First-principles data

compound & symmetry & method & formation energy per atom [eV/atom] \\
\hline
GaIn$_{2}$Ca$_{3}$ & #65 & HSE06 & -0.47 \\
In$_{2}$LaBa & #123 & PET-OMAD-S (machine-learned potential) & -0.46 \\